Task: estimate the r²SCAN on r²SCAN+rVV10 geometries result for a C atom (bonded to 3 H and C; one of 2 alike) of intact adsorbed acetylacetone (enol) on bare hexagonal La2O3(0001) surface (adsorbed at an areal density of 0.83/nm²) (remark: at best metastable, as a reacted form is lower; a little less sure, as it converged slowly).
Answer: QTAIM charge of C in the presence of the core hole, including the hole's charge -1.10 e and Bader electron gain ΔN of the adsorbate in response to core ionization (overestimates the transferred charge) 0.18

Q: What does r²SCAN on r²SCAN+rVV10 geometries give for a C atom (in C5H9N2, which has no bond to the surface; bonded to H and 2 N) of reacted 1,3-dimethylimidazol-2-ylidene (turned into C5H9N2 (with H from the slab, with no bond to the surface)) on surface-hydroxylated anatase TiO2(001) (4.7 OH_t/nm²) (adsorbed at an areal density of 0.78/nm²) (remark: the real surface's full reconstruction is left out; other products may be lower)?
A: The C Bader charge (ground state) is 1.09 e, the QTAIM charge of C in the presence of the core hole, including the hole's charge is -0.15 e and the Bader electron gain ΔN of the adsorbate in response to core ionization (overestimates the transferred charge) is 0.08.

Task: estimate the r²SCAN on r²SCAN+rVV10 geometries result for a C atom (bonded to H and 2 C; C-C 1.41 to 1.42 Å) of intact adsorbed Pt(MeCp)Me3 on OH-terminated amorphous InGaZnO4 (6.9 OH nm⁻²) (adsorbed at an areal density of 0.86/nm²) (remark: one small patch, and a learned potential made the glass; the surface is metastable, as it has a lower form; partly dissociated, with a bond stretched by over 18%; a bond of the surface opens).
Answer: C Bader charge (ground state) -0.09 e, QTAIM charge of C in the presence of the core hole, including the hole's charge -1.22 e and Bader electron gain ΔN of the adsorbate in response to core ionization (overestimates the transferred charge) 0.18

Q: What does r²SCAN on r²SCAN+rVV10 geometries give for a C atom (bonded to H and 2 C) of intact adsorbed 2,2,6,6-tetramethyl-3,5-heptanedione (enol) on OH-terminated amorphous Al2O3 (7.2 OH nm⁻²) (adsorbed at an areal density of 0.45/nm²) (remark: one small patch, and a learned potential made the glass; the surface is metastable, as it has a lower form)?
A: The C Bader charge (ground state) is 0.02 e, the QTAIM charge of C in the presence of the core hole, including the hole's charge is -1.28 e and the Bader electron gain ΔN of the adsorbate in response to core ionization (overestimates the transferred charge) is 0.09.

Task: estimate the r²SCAN on r²SCAN+rVV10 geometries result for a C atom (in C4F5; bonded to 2 C, and to O of the surface) of reacted hexafluorobutadiene (split into C4F5 (on Hf and O) and F (on Hf)) on fluorinated (001)-oriented m-HfO2 slab with 7.6 bridge-bonded F atoms per nm² (adsorbed at an areal density of 0.95/nm²) (remark: one of several forms of this termination; the surface is metastable, as it has a lower form; other products may be lower).
Answer: C Bader charge (ground state) 0.84 e, QTAIM charge of C in the presence of the core hole, including the hole's charge -0.61 e and Bader electron gain ΔN of the adsorbate in response to core ionization (overestimates the transferred charge) 0.62

Task: estimate the r²SCAN on r²SCAN+rVV10 geometries result for a C atom (bonded to H, 2 C and Mg; C-C 1.37 to 1.48 Å, C-Mg 2.34 Å) of intact adsorbed MgCp2 on dried amorphous SiO2 substrate with exposed, strained silicon sites and 1.4 × 10¹⁴ free OH groups per cm² (adsorbed at an areal density of 0.69/nm²) (remark: one small patch, and a learned potential made the glass; the surface is metastable, as it has a lower form; partly dissociated, with a bond stretched by over 18%; at best metastable, as a reacted form is lower; less sure, as electrons probably drifted into a level that the hole pulls down).
Answer: QTAIM charge of C in the presence of the core hole, including the hole's charge -1.32 e and Bader electron gain ΔN of the adsorbate in response to core ionization (overestimates the transferred charge) 0.12

Q: What does r²SCAN on r²SCAN+rVV10 geometries give for a C atom (in a molecule with no bond to the surface; bonded to 3 C) of intact adsorbed benzaldehyde on Ru(0001), with a full layer of H in fcc hollows (coverage 0.99 per nm²)?
A: The C Bader charge (ground state) is -0.07 e.

Q: What does r²SCAN on r²SCAN+rVV10 geometries give for a C atom (bonded to 3 H and N; one of 4 alike) of intact adsorbed SiMe2(NMe2)2 on Pd(111) (clean surface) (adsorbed at an areal density of 0.95/nm²)?
A: The C Bader charge (ground state) is 0.28 e, the QTAIM charge of C in the presence of the core hole, including the hole's charge is -0.81 e and the Bader electron gain ΔN of the adsorbate in response to core ionization (overestimates the transferred charge) is 0.46.